DFT results

MoTe₂ (molybdenum telluride) (P-6m2, hexagonal), Mo monovacancy, site 2h at 1/3 2/3 0.32
functional: r²SCAN+rVV10 with HSE06 band edges
remark: further charges may be stable
transition level ε(2+/0) measured from the VBM: 0.41 eV
transition level ε(2+/0) measured down from the CBM: 0.87 eV
transition level ε(0/1-) measured from the VBM: 0.74 eV
transition level ε(0/1-) measured down from the CBM: 0.53 eV
transition level ε(1-/2-) measured from the VBM: 0.97 eV
transition level ε(1-/2-) measured down from the CBM: 0.31 eV

RbGaCr₂O₈ (rubidium gallium chromium oxide) (C2/m, monoclinic), H in an interstitial position
functional: r²SCAN with HSE06 band edges
transition level ε(1+/0) measured from the VBM: 2.24 eV
transition level ε(1+/0) measured down from the CBM: 1.52 eV
transition level ε(0/1-) measured from the VBM: 3.34 eV
transition level ε(0/1-) measured down from the CBM: 0.42 eV

ferroelectric LiNbO₃, Ti on the Li site
functional: r²SCAN with HSE06 band edges
remark: further charges may be stable
transition level ε(3+/2+) measured from the VBM: 3.91 eV
transition level ε(3+/2+) measured down from the CBM: 1.12 eV

CaIn₂S₄ (calcium indium sulfide) (Cccm, orthorhombic), In-on-S antisite defect, site 8l at 0.21 0.93 0
functional: DD-RSH-CAM
remark: further charges may be stable
transition level ε(1-/3-) measured from the VBM: 3.36 eV
transition level ε(1-/3-) measured down from the CBM: 0.23 eV

Cs₃Tb₂DyS₆ (cesium terbium dysprosium sulfide) (C2/m, monoclinic), Tb-on-Dy antisite defect
functional: r²SCAN+rVV10 with HSE06 band edges
remark: 4f levels left out
transition level ε(1+/0) measured from the VBM: 0.03 eV
transition level ε(1+/0) measured down from the CBM: 2.96 eV

PdGeSeS2 (C2/m), F on Se's site
functional: HSE06 hybrid DFT
transition level ε(1+/0) measured from the VBM: 1.22 eV
transition level ε(1+/0) measured down from the CBM: 0.82 eV
transition level ε(0/1-) measured from the VBM: 1.66 eV
transition level ε(0/1-) measured down from the CBM: 0.38 eV

zircon-type ScVO4 (I41/amd), Sc on V's site
functional: HSE06 hybrid DFT
transition level ε(4+/3+) measured from the VBM: 0.22 eV
transition level ε(4+/3+) measured down from the CBM: 4.02 eV

Zn₃BeTe₄ (zinc beryllium telluride) (P-43m, cubic), Be monovacancy
functional: HSE06 hybrid DFT
transition level ε(1-/2-) measured from the VBM: 0.43 eV
transition level ε(1-/2-) measured down from the CBM: 2.35 eV

SiP₂O₇ (P6₃/m, hexagonal), Si monovacancy
functional: r²SCAN with HSE06 band edges
transition level ε(2+/1+) measured from the VBM: 0.45 eV
transition level ε(2+/1+) measured down from the CBM: 7.74 eV
transition level ε(1+/0) measured from the VBM: 1.61 eV
transition level ε(1+/0) measured down from the CBM: 6.57 eV
transition level ε(0/1-) measured from the VBM: 2.46 eV
transition level ε(0/1-) measured down from the CBM: 5.72 eV

Li3NbO4 (I-43m), Co on Li's site
functional: r²SCAN with HSE06 band edges
remark: further charges may be stable
transition level ε(4+/3+) measured from the VBM: 0.27 eV
transition level ε(4+/3+) measured down from the CBM: 5.24 eV
transition level ε(3+/2+) measured from the VBM: 1.10 eV
transition level ε(3+/2+) measured down from the CBM: 4.41 eV
transition level ε(2+/1+) measured from the VBM: 2.30 eV
transition level ε(2+/1+) measured down from the CBM: 3.22 eV

YScO₃ (yttrium scandium oxide) (Pnma, orthorhombic), Sc-on-Y antisite defect
functional: r²SCAN with HSE06 band edges
remark: further charges may be stable
transition level ε(0/1-) measured from the VBM: 5.43 eV
transition level ε(0/1-) measured down from the CBM: 0.90 eV
transition level ε(1-/2-) measured from the VBM: 5.76 eV
transition level ε(1-/2-) measured down from the CBM: 0.57 eV

NaPr(SeO4)2 (P-1), Cl on O's site, site 2i at 0.27 0.8 0.98
functional: r²SCAN with HSE06 band edges
remark: further charges may be stable; 4f levels left out
transition level ε(0/1-) measured from the VBM: 2.96 eV
transition level ε(0/1-) measured down from the CBM: 2.82 eV